We ran DFT-PBE on Ca₂SiCO₆ [No. 155] and found that its formation energy is -2.50 eV per atom.
In the lab, AlAs (zincblende, F-43m) shows an electron affinity of 3.5 eV (298 K). We ran PBE+D3 on a (110)-oriented surface of zincblende aluminum arsenide [No. 216] (14.1 Å film) and found that its electron affinity is 4.51 eV.
When Ga at the Si position (site 1 of 2) in ordered Ge₀.₂₅Si₀.₇₅O₂ [No. 71] (1 in 9) is calculated with DFT (r2SCAN), the lattice constant a is 5.504 Å, the lattice constant b is 6.039 Å, the lattice constant c is 6.039 Å, the mean distance from the doped site to its 6 nearest neighbours is 1.919 Å and the change in volume per atom is 2.319 %.
We ran HSEsol on a neutral Zn vacancy (site 2 of 3) in Mg3Zn3Se5O [R3] (24-atom cell) (remark: doubtful: the moment doesn't fit the electron count, so bands are partly filled on this k-mesh) and found that its calculated widest gap near the Fermi level is 2.119 eV, its calculated gap between filled and empty levels is 0.000 eV, its net spin moment of the cell is 0.750 μB and its largest spin moment on one atom is 0.108 μB.
We ran DFT-PBEsol on CdHg₂ZnS₄ [No. 38] and found that its lattice constant a is 4.044 Å, its lattice constant b is 8.122 Å and its lattice constant c is 11.51 Å.
We ran PBE+rVV10L on a neutral missing Mo atom (next to 6 S) in ordered MoS₁.₅Se₀.₅ [No. 164] (36-atom cell) (remark: doubtful: the moment doesn't fit the electron count, so bands are partly filled on this k-mesh) and found that its calculated gap between filled and empty levels is 0.000 eV.
When a (001)-oriented surface of ordered Ge₀.₅Si₀.₅O₂ [No. 14] (9.4 Å film) is calculated with DFT-PBEsol, the surface energy is 1.81 J/m².
When the (110) surface of VCo2Al [Fm-3m] (4.0 Å film) is calculated with WC (remark: doubtful: it includes the strain energy of another functional's geometry), the surface energy is 2.50 J/m².
When a (11-20)-oriented surface of magnesium peroxide (MgO₂) [No. 166] (4.8 Å film) is calculated with DFT-PBEsol, the ionization potential is 4.21 eV.
When Pb at the W position in TaWMoN₃ [No. 146] (under +0.75% of biaxial strain in the (0001) plane, 1 in 4) is calculated with DFT-PBE, the density of states within about 0.4 eV of the Fermi level is 0.437 states/eV per atom.
We ran hybrid DFT (HSE06) on a (11-20)-oriented surface of CaMgTe₂ [No. 156] (7.1 Å film) and found that its calculated smallest direct gap is 3.261 eV.
We ran PET-OMat-S (machine-learned potential) on a (100)-oriented surface of Zn₅S₂Se₂Te [No. 119] (4.0 Å film) and found that its surface energy is 0.23 J/m².
When a (11-20)-oriented surface of CdHgSSe [No. 156] (4.2 Å film) is calculated with revPBE, the ionization potential is 5.52 eV.
We ran RPBE on neutral Cu at an interstitial site in silica (SiO₂) [No. 5] (36-atom cell, O-rich) (remark: doubtful: it includes the strain energy of another functional's geometry) and found that its formation energy is 3.61 eV.
We ran vdW-DF-C09 on BaTl₂ [No. 194] (remark: doubtful) and found that its density of states within about 0.2 eV of the Fermi level is 0.178 states/eV per atom.
When Ga2Al3As5 [R3m] is calculated with DFT-PBEsol, the mean electron effective mass is 0.06 electron masses.